According to r²SCAN-D4//ωB97X-D3(BJ), the gas-phase dissociative ionization e⁻ + Sn(OH)(iPr-amd) → Sn(iPr-amd)⁺ + OH + 2 e⁻ (iPr-amd: N,N'-diisopropylacetamidinato) (remark: not checked against measurements) has a 0 K thermochemical limit for the reaction of 9.46 eV.
At the CCSD(T)//ωB97X-D3(BJ) level, the gas-phase dissociative ionization e⁻ + RhCp(N2) → Rh(N2) + Cp⁺ + 2 e⁻ (remark: not checked against measurements; some of this molecule's thresholds have a large triples correction; a ground state's spin is unsure) shows a 0 K thermochemical limit for the reaction of 11.74 eV.
At the PBE0-D3(BJ)//ωB97X-D3(BJ) level, the gas-phase ion-pair formation e⁻ + Fe(cod) → Fe⁻ + cod⁺ + e⁻ (cod: 1,5-cyclooctadiene) (remark: not checked against measurements) shows a 0 K thermochemical limit for the reaction of 9.19 eV.
According to CCSD(T)//ωB97X-D3(BJ), the gas-phase dissociative electron attachment e⁻ + SeMe(NHtBu) → SeMe + NHtBu⁻ (remark: not checked against measurements) has a 0 K thermochemical limit for the reaction of 1.52 eV.
At the r²SCAN-D4//ωB97X-D3(BJ) level, dissociative electron capture by gaseous ScCl2(NiPr2) to give ScCl(NiPr2) + Cl⁻ (remark: not checked against measurements) shows a 0 K thermochemical limit for the reaction of 1.80 eV.
According to PBE0-D3(BJ)//ωB97X-D3(BJ), Y(OAc)2⁻ formation through loss of neutral OAc in DEA to gaseous Y(OAc)3 (remark: not checked against measurements) has a 0 K thermochemical limit for the reaction of 5.56 eV.
At the CCSD(T)//ωB97X-D3(BJ) level, the gas-phase electron-impact dissociative ionization MoF2Cl4 + e⁻ → Cl⁺ + MoF2Cl3 + 2e⁻ (remark: not checked against measurements; some of this molecule's thresholds have a large triples correction) shows a 0 K thermochemical limit for the reaction of 14.36 eV.
At the ωB97M-V//ωB97X-D3(BJ) level, the gas-phase ion-pair formation e⁻ + In(OH)(Me-amd)2 → In(Me-amd)2⁺ + OH⁻ + e⁻ (Me-amd: N,N'-dimethylacetamidinato) (remark: not checked against measurements) shows a 0 K thermochemical limit for the reaction of 7.03 eV.